Formula, Space group, Functional, "Resistivity times mean free path, ρλ (in the basal plane) [10⁻¹⁶ Ω m²]", "Resistivity times mean free path, ρλ (along c) [10⁻¹⁶ Ω m²]", Poisson's ratio (Hill average), Longitudinal speed of sound in a polycrystal [km/s], Transverse speed of sound in a polycrystal [km/s], Elastic Debye temperature [K]
trigonal Zn₂Ni₂MoTi, "P3̄m1, trigonal", DFT-PBEsol, 20.81, 11.77, 0.295, 5.948, 3.204, 455.9
hexagonal Ga₃Zn₂Sr, "P6/mmm, hexagonal", DFT-PBEsol, 10.20, 10.12, 0.313, 3.856, 2.011, 250.2